Computed values

compound; symmetry; system; theory; result
VSnSe2S2; No. 6; 1:1 superlattice; PBE+D3(BJ); "avg. distance from Se to its 3 NNs 2.627 Å; avg. distance from S to its 3 NNs 2.477 Å"
VSnSe4; No. 10; -; PBE+D3(BJ); avg. distance from Se to its 3 NNs 2.621 Å
ZrSnSe2S2; No. 65; 1:1 superlattice; PBEsol; avg. distance from Se to its 3 NNs 2.647 Å
MoReS2TeSe; No. 6; 2:2 superlattice; PBE+D3(BJ); "avg. distance from Se to its 3 NNs 2.543 Å; avg. distance from Te to its 3 NNs 2.741 Å"